Simulation summary

| compound | symmetry | case | method | result |
|---|---|---|---|---|
| MoVS2Se2 | P-6m2 | -1.5% biaxial strain in the (0001) plane | DFT-LDA | near-Fermi-level density of states (DOS, window half-width ≈ 0.2 eV) 0.533 states/eV per atom; spin polarization around the Fermi energy -17.11 %; largest on-site spin moment 0.346 μB |
| GaInAsSb | Pmm2 | +2% uniaxial strain along [010], other dimensions held | PET-OMat-S (machine-learned potential) | lowest q = 0 optical phonon frequency ν_opt (minus sign if imaginary) 51.15 1/cm |